Simulation summary

transition-state theory on r²SCAN+rVV10 run on isolated Ru adatom at the A-type step (square microfacet) of Cu(111) (remark: this method missed its lab check on barriers; the adatom is metastable, as it's lower once it enters or rearranges the surface; the prefactor is assumed, and may be tenfold off; only a scale, as the barrier is under 3 kT) finished: step-down rate per path via exchange with a step-edge atom at 400 °C = 1.2e+11 s⁻¹
transition-state theory on PBEsol with r²SCAN+rVV10's prefactor run on single Ir adatom at a B-type step on Ir(111) with Mg in every other edge site (remark: the same calculation in r2SCAN+rVV10 missed its lab check on barriers; the adatom is metastable, as it's lower once it enters or rearranges the surface; the added element's arrangement is assumed; the prefactor is assumed, and may be tenfold off) finished: step-down rate per path via exchange with a step-edge atom at 25 °C = 24000 s⁻¹, step-down rate per path via exchange with a step-edge atom at 100 °C = 970000 s⁻¹, step-down rate per path via exchange with a step-edge atom at 250 °C = 6.5e+07 s⁻¹, step-down rate per path via exchange with a step-edge atom at 400 °C = 6.7e+08 s⁻¹
transition-state theory on r²SCAN+rVV10 with PBEsol's prefactor run on single Mo adatom at a densely packed step edge of Rh(100) (remark: this method missed its lab check on barriers; the program warned about an electronic state; the slab's magnetism may be an artefact; the prefactor is assumed, and may be tenfold off) finished: step-down rate per path via exchange with a step-edge atom at 25 °C = 10000 s⁻¹, step-down rate per path via exchange with a step-edge atom at 100 °C = 510000 s⁻¹, step-down rate per path via exchange with a step-edge atom at 250 °C = 4.4e+07 s⁻¹, step-down rate per path via exchange with a step-edge atom at 400 °C = 5.1e+08 s⁻¹